Computed values

layered hexagonal (held flat) Al0.67Sc0.33N with La on 16.7% of the cation sites, clamped to the wurtzite phase's (0001) plane at -2% biaxial strain, one quasi-random Al24Sc16La8N48 cell
functional: r2SCAN+rVV10
Q_Bader(Al), mean: 2.48 e
Q_Bader(Sc), mean: 1.86 e
Q_Bader(La), mean: 1.76 e
Q_Bader(N), mean: -2.15 e

layered hexagonal (held flat) AlN with Ca on 4.17% of the cation sites and V on 2.08% of the cation sites, stress-free, one quasi-random Al45Ca2VN48 cell
functional: r2SCAN+rVV10
Q_Bader(Al), mean: 2.52 e
Q_Bader(Ca), mean: 1.38 e
Q_Bader(V), mean: 2.03 e
Q_Bader(N), mean: -2.46 e

layered hexagonal phase of AlN containing magnesium at 8.33% and zirconium at 8.33% of the cation sites, constrained to stay flat, unstressed, disorder represented by a single Al40Mg4Zr4N48 quasirandom cell
functional: r2SCAN+rVV10
Q_Bader(Al), mean: 2.52 e
Q_Bader(Mg), mean: 1.71 e
Q_Bader(Zr), mean: 2.32 e
Q_Bader(N), mean: -2.44 e

tetragonal (P42/nmc) ZrO2 with Al on 6.25% of the cation sites and compensating vacancies on 1.56% of the O sites, clamped to the polar phase's (001) plane at -3% biaxial strain, in its own lowest orientation, one quasi-random Zr30Al2O63 cell
functional: r2SCAN+rVV10
Q_Bader(Al), mean: 2.59 e
Q_Bader(Zr), mean: 2.69 e
Q_Bader(O), mean: -1.36 e

antipolar orthorhombic (Pbca) HfO2 with Al on 6.25% of the cation sites and F on 3.12% of the anion sites, stress-free, one quasi-random Hf30Al2O62F2 cell
functional: r2SCAN+rVV10
Q_Bader(Al), mean: 2.60 e
Q_Bader(Hf), mean: 2.73 e
Q_Bader(O), mean: -1.38 e
Q_Bader(F), mean: -0.87 e

Zn and Ta co-doped wurtzite AlN (25% and 12.5% of cation sites, respectively), unstressed, disorder represented by a single Al30Zn12Ta6N48 quasirandom cell
functional: r2SCAN+rVV10
Q_Bader(Al), mean: 2.50 e
Q_Bader(Ta), mean: 2.51 e
Q_Bader(Zn), mean: 1.11 e
Q_Bader(N), mean: -2.15 e

wurtzite-type AlN with Y substituting 16.7% of the cations in c-axis-oriented columns, Al40Y8N48 supercell, cell shape and volume relaxed to zero stress
functional: r2SCAN+rVV10
Q_Bader(Al), mean: 2.49 e
Q_Bader(Y), mean: 1.99 e
Q_Bader(N), mean: -2.41 e

yttrium-doped Al0.75Sc0.25N, hexagonal BN-like polymorph with planarity enforced, 16.7% cation-site doping, epitaxially strained to the (0001) plane of the wurtzite phase at -1% biaxial strain, single Al28Sc12Y8N48 SQS
functional: r2SCAN+rVV10
Q_Bader(Al), mean: 2.50 e
Q_Bader(Y), mean: 1.94 e
Q_Bader(Sc), mean: 1.85 e
Q_Bader(N), mean: -2.24 e

wurtzite AlN doped with 33.3% Y on the cation sites, (0001) film, -3% biaxial strain, one Al32Y16N48 SQS
functional: r2SCAN+rVV10
Q_Bader(Al), mean: 2.49 e
Q_Bader(Y), mean: 1.94 e
Q_Bader(N), mean: -2.30 e

rock salt Al0.67Sc0.33N with compensating vacancies on 4.17% of the cation sites and compensating vacancies on 4.17% of the N sites, unstressed, disorder represented by a single Al30Sc16N46 quasirandom cell
functional: r2SCAN+rVV10
Q_Bader(Al), mean: 2.52 e
Q_Bader(Sc), mean: 1.88 e
Q_Bader(N), mean: -2.30 e

layered hexagonal (held flat) AlN with Zn on 33.3% of the cation sites and V on 16.7% of the cation sites, stress-free, one quasi-random Al24Zn16V8N48 cell
functional: r2SCAN+rVV10
Q_Bader(Al), mean: 2.52 e
Q_Bader(V), mean: 2.00 e
Q_Bader(Zn), mean: 1.16 e
Q_Bader(N), mean: -1.98 e

layered hexagonal (held flat) Al0.75Sc0.25N with Si on 12.5% of the cation sites and compensating vacancies on 4.17% of the cation sites, stress-free, one quasi-random Al28Sc12Si6N48 cell
functional: r2SCAN+rVV10
Q_Bader(Al), mean: 2.51 e
Q_Bader(Si), mean: 3.13 e
Q_Bader(Sc), mean: 1.89 e
Q_Bader(N), mean: -2.33 e

Zn and Si co-doped wurtzite AlN (16.7% and 16.7% of cation sites, respectively), (0001) film, +3% biaxial strain, one Al32Zn8Si8N48 SQS
functional: r2SCAN+rVV10
Q_Bader(Al), mean: 2.50 e
Q_Bader(Zn), mean: 1.11 e
Q_Bader(Si), mean: 3.13 e
Q_Bader(N), mean: -2.37 e

wz-Al0.67Sc0.33N containing substitutional C and O at anion-site fractions of 4.17% and 4.17%, respectively, unstressed, disorder represented by a single Al32Sc16C2N44O2 quasirandom cell
functional: r2SCAN+rVV10
Q_Bader(Al), mean: 2.49 e
Q_Bader(Sc), mean: 1.89 e
Q_Bader(N), mean: -2.29 e
Q_Bader(O), mean: -1.57 e
Q_Bader(C), mean: -2.93 e

zinc blende AlN co-doped with 12.5% Mg and 4.17% Mo on the cation sites, unstressed, disorder represented by a single Al40Mg6Mo2N48 quasirandom cell
functional: r2SCAN+rVV10
Q_Bader(Al), mean: 2.49 e
Q_Bader(Mg), mean: 1.69 e
Q_Bader(Mo), mean: 2.25 e
Q_Bader(N), mean: -2.38 e

layered hexagonal (held flat) Al0.75Sc0.25N with La on 8.33% of the cation sites, clamped to the wurtzite phase's (0001) plane at 0% biaxial strain, one quasi-random Al32Sc12La4N48 cell
functional: r2SCAN+rVV10
Q_Bader(Al), mean: 2.50 e
Q_Bader(La), mean: 1.73 e
Q_Bader(Sc), mean: 1.86 e
Q_Bader(N), mean: -2.28 e

layered hexagonal (held flat) Al0.75Sc0.25N with Lu on 8.33% of the cation sites, stress-free, one quasi-random Al32Sc12Lu4N48 cell
functional: r2SCAN+rVV10
Q_Bader(Al), mean: 2.51 e
Q_Bader(Lu), mean: 1.92 e
Q_Bader(Sc), mean: 1.88 e
Q_Bader(N), mean: -2.30 e

Ca and Si co-doped wurtzite AlN (8.33% and 8.33% of cation sites, respectively), (0001) film, +1% biaxial strain, one Al40Ca4Si4N48 SQS
functional: r2SCAN+rVV10
Q_Bader(Al), mean: 2.49 e
Q_Bader(Ca), mean: 1.42 e
Q_Bader(Si), mean: 3.12 e
Q_Bader(N), mean: -2.46 e

layered hexagonal (held flat) Al0.75Sc0.25N with Hf on 6.25% of the cation sites and compensating vacancies on 2.08% of the cation sites, stress-free, one quasi-random Al32Sc12Hf3N48 cell
functional: r2SCAN+rVV10
Q_Bader(Al), mean: 2.51 e
Q_Bader(Sc), mean: 1.88 e
Q_Bader(Hf), mean: 2.34 e
Q_Bader(N), mean: -2.29 e

Mg and Zr co-doped wurtzite Al0.75Sc0.25N (4.17% and 4.17% of cation sites, respectively), unstressed, disorder represented by a single Al32Sc12Zr2Mg2N48 quasirandom cell
functional: r2SCAN+rVV10
Q_Bader(Al), mean: 2.49 e
Q_Bader(Zr), mean: 2.28 e
Q_Bader(Sc), mean: 1.89 e
Q_Bader(Mg), mean: 1.69 e
Q_Bader(N), mean: -2.30 e

wurtzite AlN with In on 50% of the cation sites, stress-free, one quasi-random Al24In24N48 cell
functional: r2SCAN+rVV10
Q_Bader(Al), mean: 2.49 e
Q_Bader(In), mean: 1.55 e
Q_Bader(N), mean: -2.02 e

zinc blende AlN co-doped with 6.25% Zn and 2.08% Mo on the cation sites, unstressed, disorder represented by a single Al44Zn3MoN48 quasirandom cell
functional: r2SCAN+rVV10
Q_Bader(Al), mean: 2.49 e
Q_Bader(Zn), mean: 1.07 e
Q_Bader(Mo), mean: 2.26 e
Q_Bader(N), mean: -2.40 e

wurtzite Al0.75Sc0.25N:Si with 6.25% cation-site substitution and 2.08% of cation sites vacant for charge compensation, (0001) film, -1% biaxial strain, one Al32Sc12Si3N48 SQS
functional: r2SCAN+rVV10
Q_Bader(Al), mean: 2.50 e
Q_Bader(Sc), mean: 1.88 e
Q_Bader(Si), mean: 3.14 e
Q_Bader(N), mean: -2.33 e

wurtzite Al0.75Sc0.25N doped with 8.33% La on the cation sites, unstressed, disorder represented by a single Al32Sc12La4N48 quasirandom cell
functional: r2SCAN+rVV10
Q_Bader(Al), mean: 2.49 e
Q_Bader(La), mean: 1.79 e
Q_Bader(Sc), mean: 1.88 e
Q_Bader(N), mean: -2.28 e